Calculated properties

- reaction InCl3(g) + e⁻ → InCl2(g) + Cl⁻(g): PBE0-D3(BJ)//ωB97X-D3(BJ) (remark: not checked against measurements) thermochemical threshold at 0 K 0.07 eV
- hydroxylated α-cristobalite SiO2(101) (single silanols, 4.9 OH/nm²), band of the antisymmetric C-H stretch of CH3 bonded to N (the higher in wavenumber of 2 such; 3 modes per cell) at the reacting site before the step O-Hf(C5H5)(NMe2)2* → O-HfH(C5H5)(NMe2)* + MeN=CH2 (earlier: HfCp(NMe2)3 binds at O-H and loses NMe2 as HNMe2), computational cell 1.6 nm² in area: GGA-PBEsol (remark: not checked against measurements; rough, from few k-points) total in-plane IR intensity per cell (both components added) 32 km/mol
- BF3 adsorbed on the clean TiN(100) surface, non-dissociative adsorption, θ = 0.86 nm⁻²: vdW-DF2 (remark: the same calculation in r2SCAN+rVV10 missed its lab check) adsorbate binding energy Eb (more negative = stronger binding) -1.44 eV
- bare Ru(0001), reaction OctPO3H2 → C8H18O3P* + H* (by C-H scission; OctPO3H2 = octylphosphonic acid), 1.57 nm² cell, gas at 10 Pa: transition-state theory on r2SCAN+rVV10 (remark: this method missed its lab check on sticking probabilities; crowded by its periodic images; with estimated vibrations) log10 of the prefactor of the reaction from the adsorbed state in s⁻¹ at 250 °C 12.2, log10 of the rate constant from the adsorbed state in s⁻¹ at 250 °C 7.5